Simulation summary

Formula	Symmetry	System	Method	Average volume per atom [Å3/atom]
MgZn₃Cl₈	C2	-	r2SCAN	26.6
zinc-blende gallium(III) antimonide	-	biaxial ε∥ = -3%, (110) plane	PET-OMat-S+D3(BJ) (machine-learned potential)	27.7
PtCuAl	Imm2	-	optPBE-vdW	14.0
BiAlO₃	P4mm	P = 10 GPa	WC	10.3
Ba₂CaCdC₄O₁₂	Pm	-	SevenNet-l3i5+D3(BJ) (machine-learned potential)	13.4
molybdenum dinitride	P6₃/mmc	P = 7.5 GPa	WC	9.1
YIr₂Sn	I4/mmm	-	optB88-vdW	18.8
MgHgO₂	R-3m	uniaxially strained by -1% along [1-100]	MACE-MPA-0 (machine-learned potential)	13.9
KTlGe₂Br₆	R3	-	PBEsol	32.0
Ti₂CuC	P6₃/mmc	-	PBEsol	12.6
InGa₂Al₂As₅	Imm2	-	PBEsol	23.8
VTeSe	P2/m	-	HSE06+D3(BJ)	21.3
KNaIn₂I₂Br₂	P2/m	-	PBEsol	36.2
Hf₂CoCu	Fm-3m	-	r2SCAN	16.0
Cu3AsTe2Se2	C2	+3% uniaxial strain along [001]	HSEsol+SOC	23.3
KSbTe2	R3m	-	PBEsol	34.9
VTaCO	P-6m2	-	BLYP	12.3
LuMo₅	P4/mmm	uniaxially strained by -0.5% along [100]	PET-OMAD-S (machine-learned potential)	16.5
InCu₂PSe₄	I-42m	-	r2SCAN+D4+SOC	23.6
YNiHgGe₂	I-4m2	-	HISS	18.3
Hg₂ZnSeTe₂	Imm2	-	PBEsol	30.2
HfCl2I2	P2/c	-	LDA	30.8
Ca₂AuMg	P4/mmm	-	PET-OMAD-S (machine-learned potential)	25.3
Y₂GeBr₂	R-3m	-	HSE06+D3(BJ)	27.6